First-principles data

- weberite Sr<sub>2</sub>Sb<sub>2</sub>O<sub>7</sub>: HSE06, of the electrons alone, at long wavelengths birefringence 0.014, n 1.874
- Ba<sub>8</sub>In<sub>8</sub>O<sub>19</sub> (space group Cm): r2SCANh, of the electrons alone, at long wavelengths birefringence 0.057, n 2.035
- Fe<sub>6</sub>Ti<sub>4</sub>O<sub>15</sub> (space group P-1): HSE06, on the structure from r2SCAN+U, of the electrons alone, at long wavelengths birefringence 0.354, n 2.456
- TlGdW<sub>2</sub>O<sub>8</sub> (space group C2/c): HSE06, on the structure from r2SCAN+U, of the electrons alone, at long wavelengths birefringence 0.019, n 2.116